Computed values

1. amorphous In-Ga-Zn oxide (In:Ga:Zn = 2:3:1), O atom (bonded to 2 In and 2 Zn; 3.99 Å from the defect) at an O vacancy (charge +2; the missing O was bonded to 1 In, 2 Ga and 1 Zn; nearest metals Zn at 2.2 Å, Ga at 2.3 Å, Ga at 2.3 Å, In at 2.5 Å and Ga at 3.3 Å): r²SCAN (remark: such values missed their lab check; a learned potential made the glass; includes a lasting rearrangement of the glass) nuclear quadrupole coupling constant C_Q of ¹⁷O 0.91 MHz, electric field gradient asymmetry parameter 0.56
2. amorphous In-Ga-Zn oxide (In:Ga:Zn = 3:2:1), O atom (bonded to 2 In and 2 Zn; 3.62 Å from the defect) at interstitial H (charge +1; as a hydroxyl; nearest metals In at 2.4 Å, In at 2.6 Å, Ga at 3.0 Å, In at 3.1 Å and In at 3.3 Å): r²SCAN (remark: such values missed their lab check; a learned potential made the glass; the sign means little, as η is near 1) nuclear quadrupole coupling constant C_Q of ¹⁷O 1.49 MHz, electric field gradient asymmetry parameter 1
3. a-GaZnO (Ga:Zn = 1:2), O atom (bonded to 2 Ga and 1 Zn at 1.84 to 1.98 Å), defect-free, quenched sample 5: r²SCAN (remark: such values missed their lab check; a learned potential made the glass) nuclear quadrupole coupling constant C_Q of ¹⁷O 5.15 MHz, electric field gradient asymmetry parameter 0.81
4. amorphous In-Ga-Zn-O (In:Ga:Zn = 1:4:1), O atom (bonded to 3 Ga; 2.72 Å from the defect) at interstitial H (charge -1; as a hydroxyl; nearest metals Ga at 2.4 Å, Ga at 2.5 Å, Ga at 2.6 Å, Ga at 3.0 Å and In at 3.1 Å): r²SCAN (remark: such values missed their lab check; a learned potential made the glass; metals trap two of the electrons, and in HSE06 such forms are almost never as stable as charge +1) nuclear quadrupole coupling constant C_Q of ¹⁷O 6.12 MHz, electric field gradient asymmetry parameter 0.24